DFT results

Compound	Functional	Remark	Structural energy difference relative to the Cc form [meV atom⁻¹]
β-quartz silicon dioxide	DFT-PBE	doubtful: it includes the strain energy of another functional's geometry	6.16